crystal, case, method, remark, result
amorphous Ga-Zn oxide (Ga:Zn = 1:2), "Ga atom (bonded to 5 O; 3.64 Å from the defect) at an O vacancy (charge 0; the missing O was bonded to 1 Ga and 2 Zn; nearest metals Ga at 1.5 Å, Zn at 1.5 Å, Zn at 2.1 Å, Ga at 3.2 Å and Zn at 3.4 Å)", LAK on r2SCAN geometries, "such values missed their lab check; a learned potential made the glass; the sign means little, as η is near 1", quadrupole coupling C_Q of ⁷¹Ga -9.1 MHz
amorphous In-Ga mixed oxide with a molar In-to-Ga ratio of 1:2, "Ga atom (bonded to 6 O at 1.89 to 2.08 Å), defect-free, melt-quenched sample 8", LAK on r2SCAN geometries, "such values missed their lab check; a learned potential made the glass; the sign means little, as η is near 1", quadrupole coupling C_Q of ⁷¹Ga 10.0 MHz
a-In–Ga–Zn–O with cation ratio In:Ga:Zn = 5:1:3, "Ga atom (bonded to 5 O at 1.82 to 2.19 Å), defect-free, melt-quenched sample 6", LAK on r2SCAN geometries, such values missed their lab check; a learned potential made the glass, quadrupole coupling C_Q of ⁷¹Ga 10.8 MHz
a-In–Ga–Zn–O with cation ratio In:Ga:Zn = 3:2:1, "Ga atom (bonded to 4 O; 3.09 Å from the defect) at an O vacancy holding two H (charge 0; as two H on metals; the missing O was bonded to 1 In, 1 Ga and 1 Zn; nearest metals Ga at 1.8 Å, Zn at 1.9 Å, In at 2.2 Å, Ga at 3.2 Å and Ga at 3.5 Å)", HSE06 on r2SCAN geometries, such values missed their lab check; a learned potential made the glass, quadrupole coupling C_Q of ⁷¹Ga -18.7 MHz
amorphous-phase Ga2O3, "Ga atom (bonded to 4 O; 3.78 Å from the defect) at an O vacancy (charge +2; the missing O was bonded to 2 Ga; nearest metals Ga at 2.5 Å, Ga at 2.9 Å, Ga at 3.2 Å, Ga at 3.4 Å and Ga at 3.6 Å)", LAK on r2SCAN geometries, such values missed their lab check; a learned potential made the glass; includes a lasting rearrangement of the glass, quadrupole coupling C_Q of ⁷¹Ga -17.4 MHz
amorphous Ga-Zn mixed oxide with a molar Ga-to-Zn ratio of 1:1, "Ga atom (bonded to 4 O; to 5 O without the defect; 2.10 Å from the defect) at an O vacancy holding one H (charge +1; as H on metal; the missing O was bonded to 1 Ga and 3 Zn; nearest metals Zn at 2.0 Å, Zn at 2.0 Å, Ga at 2.1 Å, Zn at 2.1 Å and Ga at 3.2 Å)", LAK on r2SCAN geometries, such values missed their lab check; a learned potential made the glass, quadrupole coupling C_Q of ⁷¹Ga -20.7 MHz
a-In–Ga–Zn–O with cation ratio In:Ga:Zn = 1:4:1, "Ga atom (bonded to 4 O; to 5 O without the defect; 2.88 Å from the defect) at interstitial H (charge -1; as a hydroxyl; nearest metals Zn at 2.4 Å, Ga at 2.5 Å, In at 2.6 Å, Zn at 2.7 Å and Zn at 2.7 Å)", LAK on r2SCAN geometries, "such values missed their lab check; a learned potential made the glass; it may ionize in a larger cell; metals trap two of the electrons, and in HSE06 such forms are almost never as stable as charge +1", quadrupole coupling C_Q of ⁷¹Ga -29.6 MHz
a-In–Ga–Zn–O with cation ratio In:Ga:Zn = 1:3:6, "Ga atom (bonded to 4 O at 1.85 to 1.91 Å), defect-free, melt-quenched sample 6", LAK on r2SCAN geometries, such values missed their lab check; a learned potential made the glass, quadrupole coupling C_Q of ⁷¹Ga 27.9 MHz
low-density non-crystalline InGaZnO4 (mass density 5.24 g/cm³), "Ga atom (bonded to 4 O; to 5 O without the defect; 2.35 Å from the defect) at an O vacancy (charge +2; the missing O was bonded to 1 In, 1 Ga and 1 Zn; nearest metals Ga at 2.4 Å, In at 2.5 Å, Zn at 2.6 Å, Ga at 2.8 Å and Zn at 3.3 Å)", HSE06 on r2SCAN geometries, such values missed their lab check; a learned potential made the glass, quadrupole coupling C_Q of ⁷¹Ga 14.5 MHz
a-In–Ga–Zn–O with cation ratio In:Ga:Zn = 2:1:1, "Ga atom (bonded to 4 O; 2.71 Å from the defect) at interstitial H (charge -1; as H on metal; nearest metals Ga at 1.6 Å, In at 2.6 Å, Ga at 2.7 Å, Zn at 2.7 Å and Ga at 2.8 Å)", HSE06 on r2SCAN geometries, such values missed their lab check; a learned potential made the glass; usually not the lowest form at this charge, quadrupole coupling C_Q of ⁷¹Ga 23.9 MHz
amorphous Ga-Zn mixed oxide with a molar Ga-to-Zn ratio of 5:1, "Ga atom (bonded to 4 O; 2.40 Å from the defect) at an O vacancy holding two H (charge +2; as one H on metal and a hydroxyl; the missing O was bonded to 3 Ga; nearest metals Ga at 1.8 Å, Ga at 2.0 Å, Ga at 2.2 Å, Ga at 3.1 Å and Zn at 3.6 Å)", LAK on r2SCAN geometries, "such values missed their lab check; a learned potential made the glass; the sign means little, as η is near 1", quadrupole coupling C_Q of ⁷¹Ga 12.3 MHz
amorphous In-Ga oxide (In:Ga = 1:5), "Ga atom (bonded to 5 O; 3.81 Å from the defect) at an O vacancy holding one H (charge -1; as H on metal; the missing O was bonded to 3 Ga; nearest metals Ga at 1.4 Å, Ga at 1.9 Å, Ga at 2.0 Å, Ga at 3.2 Å and Ga at 3.5 Å)", r2SCAN meta-GGA, "such values missed their lab check; a learned potential made the glass; metals trap two of the electrons, and in HSE06 such forms are almost never as stable as charge +1", quadrupole coupling C_Q of ⁷¹Ga 18.4 MHz; field-gradient asymmetry η 0.70
amorphous Ga-Zn mixed oxide with a molar Ga-to-Zn ratio of 2:1, "Ga atom (bonded to 4 O; 3.49 Å from the defect) at interstitial H (charge -1; as H on metal; nearest metals Ga at 1.6 Å, Ga at 2.0 Å, Ga at 2.5 Å, Ga at 3.1 Å and Zn at 3.4 Å)", LAK on r2SCAN geometries, "such values missed their lab check; a learned potential made the glass; usually not the lowest form at this charge; the sign means little, as η is near 1", quadrupole coupling C_Q of ⁷¹Ga 15.9 MHz
a-In–Ga–Zn–O with cation ratio In:Ga:Zn = 1:2:1, "Ga atom (bonded to 4 O; 3.42 Å from the defect) at an O vacancy with two H 2.2 and 4.7 Å away (charge +2; as one H on metal and a hydroxyl; the missing O was bonded to 2 In, 1 Ga and 1 Zn; the metals nearest to the vacant site are Zn at 2.0 Å, Ga at 2.1 Å, In at 2.5 Å, In at 2.9 Å and Ga at 3.2 Å)", r2SCAN meta-GGA, such values missed their lab check; a learned potential made the glass, quadrupole coupling C_Q of ⁷¹Ga 8.6 MHz; field-gradient asymmetry η 0.61
a-In–Ga–Zn–O with cation ratio In:Ga:Zn = 2:3:1, "Ga atom (bonded to 4 O; 3.10 Å from the defect) at interstitial H (charge -1; as H on metal; nearest metals Ga at 1.6 Å, In at 2.0 Å, Zn at 3.0 Å, Ga at 3.1 Å and In at 3.5 Å)", LAK on r2SCAN geometries, such values missed their lab check; a learned potential made the glass; usually not the lowest form at this charge; includes a lasting rearrangement of the glass, quadrupole coupling C_Q of ⁷¹Ga 11.2 MHz
amorphous In-Ga oxide (In:Ga = 2:1), "Ga atom (bonded to 4 O; 2.47 Å from the defect) at an O vacancy holding one H (charge +1; as H on metal; the missing O was bonded to 2 In and 2 Ga; nearest metals Ga at 1.8 Å, Ga at 2.6 Å, In at 2.7 Å, Ga at 3.5 Å and Ga at 3.5 Å)", HSE06 on r2SCAN geometries, such values missed their lab check; a learned potential made the glass; includes a lasting rearrangement of the glass, quadrupole coupling C_Q of ⁷¹Ga 25.6 MHz
amorphous In-Ga mixed oxide with a molar In-to-Ga ratio of 3:1, "Ga atom (bonded to 4 O; to 5 O without the defect; 2.41 Å from the defect) at an O vacancy (charge +2; the missing O was bonded to 2 In and 2 Ga; nearest metals Ga at 2.3 Å, In at 2.3 Å, Ga at 2.4 Å, In at 2.6 Å and Ga at 3.4 Å)", LAK on r2SCAN geometries, such values missed their lab check; a learned potential made the glass; includes a lasting rearrangement of the glass, quadrupole coupling C_Q of ⁷¹Ga 17.2 MHz
amorphous In-Ga-Zn oxide (In:Ga:Zn = 2:1:3), "Ga atom (bonded to 4 O; 3.79 Å from the defect) at interstitial H (charge -1; as H on metal; nearest metals In at 1.9 Å, In at 2.0 Å, In at 3.0 Å, Zn at 3.5 Å and Zn at 3.6 Å)", r2SCAN meta-GGA, such values missed their lab check; a learned potential made the glass; usually not the lowest form at this charge; includes a lasting rearrangement of the glass, quadrupole coupling C_Q of ⁷¹Ga 11.5 MHz; field-gradient asymmetry η 0.46
amorphous In-Ga-Zn oxide (In:Ga:Zn = 1:3:2), "Ga atom (bonded to 4 O; 1.89 Å from the defect) at an O vacancy (charge +2; the missing O was bonded to 1 In, 1 Ga and 2 Zn; nearest metals Ga at 1.9 Å, Zn at 2.3 Å, Zn at 2.3 Å, In at 2.8 Å and Zn at 3.4 Å)", r2SCAN meta-GGA, such values missed their lab check; a learned potential made the glass, quadrupole coupling C_Q of ⁷¹Ga 31.3 MHz; field-gradient asymmetry η 0.32
amorphous In-Ga oxide (In:Ga = 1:1), "Ga atom (bonded to 4 O at 1.80 to 1.87 Å), defect-free, quenched sample 7", r2SCAN with semicore states, such values missed their lab check; a learned potential made the glass, quadrupole coupling C_Q of ⁷¹Ga -20.9 MHz
a-In–Ga–Zn–O with cation ratio In:Ga:Zn = 2:1:2, "Ga atom (bonded to 4 O; 3.86 Å from the defect) at interstitial H (charge -1; as a hydroxyl; nearest metals Ga at 2.3 Å, Zn at 2.4 Å, In at 2.9 Å, Zn at 3.1 Å and In at 3.3 Å)", LAK on r2SCAN geometries, "such values missed their lab check; a learned potential made the glass; the structure isn't a minimum in HSE06; metals trap two of the electrons, and in HSE06 such forms are almost never as stable as charge +1; includes a lasting rearrangement of the glass", quadrupole coupling C_Q of ⁷¹Ga -21.2 MHz
a-In–Ga–Zn–O with cation ratio In:Ga:Zn = 3:1:1, "Ga atom (bonded to 5 O; 3.40 Å from the defect) at interstitial H (charge +1; as a hydroxyl; nearest metals Zn at 2.2 Å, In at 2.4 Å, In at 2.6 Å, Ga at 2.6 Å and In at 2.9 Å)", r2SCAN meta-GGA, "such values missed their lab check; a learned potential made the glass; the sign means little, as η is near 1", quadrupole coupling C_Q of ⁷¹Ga -9.2 MHz; field-gradient asymmetry η 0.90